DFT results

At the r²SCAN level, Ti3Ag3O (space group P4/mmm) shows a formation energy ΔE_cp relative to the most competing phases of 54 meV per atom and a density of states at the Fermi level of 0.37 per eV per atom.

According to HSE, SrPb3Ti4O12 (space group I4mm) has a formation energy ΔE_cp relative to the most competing phases of 4 meV per atom.

According to r²SCAN, ThIr2Al (space group R-3m) has a formation energy ΔE_cp relative to the most competing phases of 57 meV per atom and a density of states at the Fermi level of 0.49 per eV per atom.

At the r2SCAN+rVV10 level, Mg5TaO3N3 (space group Cm) shows a formation energy ΔE_cp relative to the most competing phases of 41 meV per atom.